| compound | system | theory | remark | isotropic hyperfine interaction with the ²⁹Si nucleus [MHz] | axial spin-dipolar term b of the ²⁹Si A-tensor (A∥ = a_iso + 2b) [MHz] |
|---|---|---|---|---|---|
| 4H-SiC | oxygen interstitial neighboring a scandium dopant on a silicon site, 4H polytype, charge 0, spin 1/2, on the quasi-cubic site of Si, about Cs symmetry, nucleus: Si with 4 C at 1.84 to 1.93 Å, 4.8 Å from the atom with the most spin | PBEsol on HSE06 geometries | the isotropic part lacks core polarization | -8.77 | -2.06 |